compound & symmetry & case & experimental value & functional & remark & result \\
\hline
InVF$_{3}$ & Pm$\bar{3}$m & substitutional Mo on the vanadium site, substitution level 1/6 & - & PBEsol & doubtful: the k-mesh, or the interpolation on it, may be too coarse & total magnetization of the cell 0.344 Bohr magnetons \\
Al$_{3}$Rh & P4$_{2}$/mnm & neutral Al vacancy (8-fold site), 32-atom supercell & - & PBEsol & - & average DOS within approximately ±0.4 eV of the Fermi level 0.300 states/eV per atom \\
BeSrAsH & P3m1 & - & - & MS-B86bl & - & hole effective mass (harmonic mean over directions) 1.967 mₑ \\
NaLiBe2P2 & P-3m1 & Ga substituting for Be, 1 in 8 & - & HSE06 & doubtful: it includes the strain energy of another functional's geometry & substitutional energy 1.44 eV \\
Al$_{5}$Ti$_{2}$ & P$\bar{1}$ & neutral antisite Al on the Ti sublattice, 28-atom supercell & - & BEEF-vdW & - & average DOS within approximately ±0.4 eV of the Fermi level 0.591 states/eV per atom \\
PtSrBaGe & R3m & - & - & HSE06 & - & theoretical energy gap 0.00 eV \\
famatinite Cu$_{3}$SbS$_{4}$ & I$\bar{4}$2m & substitutional Te on the S site, substitution level 1/16 & - & r2SCAN & - & unit-cell edge length a 5.417 Å; c 10.83 Å; average of the 4 shortest interatomic distances from the doping site 2.592 Å; per-atom volume change ΔV/V$_{0}$ 2.531 % \\
Ca$_{4}$SbTe$_{2}$Br & Cccm & - & - & PET-MAD-S 1.6+D3(BJ) (machine-learned potential) & - & K$_{0}$ 37 GPa \\
Zn$_{4}$HgCd$_{3}$S$_{8}$ & Pm & substitutional In on the Cd site (site 3 of 3), substitution level 1/6 & - & AK13 & - & theoretical max. energy gap near E$_{F}$ 2.131 eV; theoretical highest occupied to lowest unoccupied eigenvalue gap 0.000 eV \\
MgNiN & P42/mmc & Sn substituting for Mg, 1 in 8 & - & LDA & - & average DOS within approximately ±0.4 eV of the Fermi level 0.581 states/eV per atom \\
ordered Zr$_{0.5}$Ti$_{0.5}$Se$_{2}$ & P2/m & - & - & r²SCAN+rVV10 & - & unit-cell edge length a 6.113 Å; unit-cell edge length b 3.673 Å; c 6.369 Å \\
CuTi$_{4}$Si$_{4}$(010) & C2/m & d$_{slab}$ = 5.4 Å & - & r2SCAN & - & workfunction 4.12 eV \\
NbTaZr$_{2}$Te$_{8}$ & P$\bar{3}$m1 & neutral Zr vacancy, 36-atom supercell & - & HSE06+D3(BJ) & - & average DOS within approximately ±0.4 eV of the Fermi level 0.445 states/eV per atom \\
Au$_{2}$Ho & I4/mmm & - & - & r2SCAN & doubtful & average DOS within approximately ±0.2 eV of the Fermi level 2.034 states/eV per atom; Fermi-surface average of v$_{F}$ 1.480 10⁵ m/s; near-E$_{F}$ spin polarization -83.93 % \\
SnZnNa$_{2}$S$_{4}$ & I$\bar{4}$2m & - & - & MACE-MPA-0+D3(BJ) (machine-learned potential) & - & V/N 24.5 A^3/atom \\
ordered SnTe$_{0.25}$S$_{1.75}$ & - & neutral Sn vacancy (next to 6 S) in a sheet, vs. pure elements, 36 atoms/cell & - & HSE06 & doubtful: it includes the strain energy of another functional's geometry & defect formation enthalpy ΔH$_{f}$ 3.94 eV \\
In$_{2}$Pd$_{2}$Sc & P$\bar{3}$m1 & neutral antisite Pd on the Sc sublattice, 30-atom supercell & - & r2SCAN & - & average DOS within approximately ±0.4 eV of the Fermi level 0.382 states/eV per atom \\
Ir$_{5}$Ta(010) & Cmmm & d$_{slab}$ = 5.8 Å & - & LDA & - & workfunction 4.77 eV \\
PtHfSi & Pnma & substitutional Mn on the Si site, substitution level 1/8 & - & AM05 & doubtful: it includes the strain energy of another functional's geometry & substitutional energy 2.85 eV \\
Nb$_{5}$Ta & F$\bar{4}$3m & - & - & optB88-vdW & - & V/N 19.0 A^3/atom \\
Ir$_{2}$USi$_{2}$ & I4/mmm & - & Ir2USi2 (CaBe2Ge2 type, P4/nmm): ordered moment 0.1 μB (for U, neutron diffraction) & r2SCAN & - & average DOS within approximately ±0.4 eV of the Fermi level 0.411 states/eV per atom; largest atomic spin magnetic moment 2.257 Bohr magnetons \\
β-tungsten disilicide & - & substitutional Zr on the W site, doped with 16.7% zirconium & - & r2SCAN & - & theoretical highest occupied to lowest unoccupied eigenvalue gap 0.000 eV \\
tetragonal Be$_2$CuGaS$_4$ & #121 & - & - & TASK & - & hole effective mass (harmonic mean over directions) 0.714 mₑ \\
Sn$_{2}$Hf$_{2}$S$_{5}$Se$_{3}$ & Pm & neutral Se vacancy (site 3 of 3), vs. pure elements, 24 atoms/cell & - & PBEsol & doubtful: it includes the strain energy of another functional's geometry & defect formation enthalpy ΔH$_{f}$ 3.66 eV \\
CoIr(001) & I4$_{1}$/amd & d$_{slab}$ = 9.3 Å & - & HSE06 & - & average DOS within approximately ±0.2 eV of the Fermi level 0.528 states/eV per atom; near-E$_{F}$ spin polarization 1.94 %; largest atomic spin magnetic moment 2.172 Bohr magnetons \\
Al$_{4}$BaSe$_{7}$ & Pc & neutral Se vacancy (site 4 of 7), vs. pure elements, 24 atoms/cell & - & r2SCAN & - & defect formation enthalpy ΔH$_{f}$ 3.14 eV \\
SnTiScN & P$\bar{3}$m1 & substitutional O on the N site (next to 6 Ti), substitution level 1/8 & - & HSEsol & - & average DOS within approximately ±0.4 eV of the Fermi level 0.367 states/eV per atom \\
chalcopyrite magnesium silicon arsenide & - & substitutional Lu on the Mg site, substitution level 1/16 & - & r2SCAN & - & unit-cell edge length a 5.943 Å; c 10.64 Å; average of the 4 shortest interatomic distances from the doping site 2.716 Å; per-atom volume change ΔV/V$_{0}$ 0.487 % \\
Ni$_{3}$IrB$_{2}$(110) & C2/m & d$_{slab}$ = 10.1 Å & - & HSE06 & doubtful: it includes the strain energy of another functional's geometry & E$_{surf}$ 2.37 J m⁻² \\
BiCuO$_{2}$(010) & C2/m & d$_{slab}$ = 5.4 Å & - & r²SCAN+D3(BJ) & - & conduction band minimum below the vacuum level 3.31 eV \\
MnMgP & P4/nmm & - & - & HSE06 & - & average DOS within approximately ±0.2 eV of the Fermi level 0.194 states/eV per atom; near-E$_{F}$ spin polarization -38.92 %; largest atomic spin magnetic moment 3.721 Bohr magnetons \\
Pd$_{5}$Mo(010) & Cmmm & d$_{slab}$ = 5.8 Å & - & MS-B86bl & doubtful: it includes the strain energy of another functional's geometry & E$_{surf}$ 1.46 J m⁻² \\